Simulation summary

## monoclinic ZrO₂, (N_O + Y_Zr) complex, charge +1, spin 1/2, on the O site with 3 Zr at a mean 2.09 Å, about C1 symmetry, nucleus: Zr with 7 O at 2.04 to 2.30 Å, 3.14 Å from the atom with the most spin
r2SCAN on HSE06 geometries results
remark: the isotropic part lacks core polarization; in a test radical the isotropic part was over 25% off the all-electron value
⁹¹Zr anisotropic hyperfine coupling constant b (A∥ = a + 2b): -2.85 MHz

## ordered Hf₀.₅Zr₀.₅O₂ (Pc), (Sc_Hf + Hᵢ) complex, polar orthorhombic phase, Hf and Zr in alternate (001) planes, charge -1, spin 1/2, about C1 symmetry, nucleus: Zr with 7 O at 2.05 to 2.25 Å, 3.54 Å from the atom with the most spin
HSE06 results
remark: hardly checked against measurements for such a metal; this charge is never the stable one; the orbital term is left out, and may be large; the isotropic part lacks core polarization
⁹¹Zr anisotropic hyperfine coupling constant b (A∥ = a + 2b): 0.94 MHz